Computed values

Y₄SiTeSe₂ [P2/m] by r2SCAN+rVV10 -> elastic constant (C44) 61.9 GPa, elastic constant (C55) 59.6 GPa, elastic constant (C66) 48.7 GPa, elastic constant (C15) -19.7 GPa, elastic constant (C25) 20.8 GPa, elastic constant (C35) 2.6 GPa